{"formula": "InGaZnO4 (IGZO)", "sg": "P2/m, monoclinic", "case": "pair made of Si at the Ga position and an In vacancy (Si_Ga–V_In), Ga and Zn ordered in rows, charge -1, spin 1/2, on the In site with 6 O at a mean 2.19 Å, about C1 symmetry, nucleus: In with 6 O at 2.09 to 2.26 Å, 2.24 Å from the atom with the most spin", "xc": "DFT-HSE06", "remark": "the isotropic part lacks core polarization", "¹¹⁵In hyperfine A-tensor eigenvalue with the smallest absolute value [MHz]": -72.3, "indium-115 hyperfine tensor eigenvalue with the second-largest absolute value [MHz]": -73.2, "largest-magnitude principal value of the ¹¹⁵In hyperfine tensor [MHz]": -79.5}